Calculated properties

* Pca2_1 Hf₀.₅Zr₀.₅O₂ (101) slab in vacuum (8 cation layers), polar axis along c, alternating Hf and Zr planes, 2 H₂O adsorbed on each surface and 1 H⁺ transferred from the positive to the negative surface per 37 Å² cell: r2SCAN+rVV10 (remark: not checked against measurements; sensitive to the arrangement of H) ΔE_vac (P+ surface minus P− surface) 1.26 eV, ionisation energy minus that of the adsorbate-free film (taken from the bulk valence band edge, mean of both sides) -0.51 eV
* a free-standing (111) film of 5 cation layers cut from polar orthorhombic (Pca21) HfO2, polar axis c, with 2 × (O replaced by 2 F) on each face per 45 Å² cell: LDA on r2SCAN+rVV10 geometries (remark: not checked against measurements; it may have no barrier to the lower form; only metastable) ΔE_vac (P+ surface minus P− surface) -1.49 eV
* Pca2_1 ZrO₂ (101) slab in vacuum (8 cation layers), polar axis along c, under +3% biaxial strain, 1 OH⁻ adsorbed on the positive surface and 1 H⁺ on the negative surface per 39 Å² cell: r2SCAN on r2SCAN+rVV10 geometries (remark: not checked against measurements; sensitive to the arrangement of H) ΔE_vac (P+ surface minus P− surface) 1.57 eV